Computed values

Q: What does DD-PBE0 on HSE06 geometries give for substitutional Ta on the Hf site (Ta_Hf) in monoclinic HfO2 (charge 0, spin 1/2, about C1 symmetry, nucleus: Hf with 7 O at 2.04 to 2.24 Å, 3.42 Å from the atom with the most spin) (remark: hardly checked against measurements for such a metal; the isotropic part lacks core polarization)?
A: The isotropic hyperfine coupling constant of ¹⁷⁷Hf is 23.6 MHz and the ¹⁷⁷Hf anisotropic hyperfine parameter b (A∥ = a + 2b) is -0.45 MHz.